| Formula | Symmetry | System | Functional | Remark | Cell volume per atom [Å³/atom] |
|---|---|---|---|---|---|
| monoclinic Cl2MoO2 | Cc | - | rVV10 | - | 21.0 |
| trigonal scandium indium nitride Sc2InN3 | P-3m1 | P = 8 GPa | DFT-r2SCAN | - | 11.4 |
| triclinic palladium platinum tin sulfide PdPtSn2S8 | P-1 | +3.6% (100) biaxial strain | rVV10 | - | 22.3 |
| rhombohedral strontium tin fluoride SrSnF6 | R-3 | - | SOGGA11 | doubtful | 17.8 |
| orthorhombic CaIrZn intermetallic | Imma | - | optB86b-vdW | - | 17.9 |
| HfTi2SiC4 | P3m1 | -0.8% biaxial strain in the (0001) plane | TM | - | 12.8 |
| orthorhombic B5N3Sb2 | Imm2 | - | PET-MAD-S 1.6 (machine-learned potential) | - | 10.8 |
| Nb4Co | Fmmm | - | vdW-DF2 | - | 17.6 |
| NbWC | P3m1 | - | DFT-r2SCAN | - | 13.2 |
| triclinic PSe4Y | P-1 | P = 0.5 GPa | MACE-MPA-0+D3(BJ) (machine-learned potential) | - | 25.1 |
| trigonal Ta2Ru intermetallic | P-3m1 | - | DFT-r2SCAN | - | 16.3 |
| monoclinic La2SbTe | C2/m | - | PET-MAD-S 1.6 (machine-learned potential) | - | 34.5 |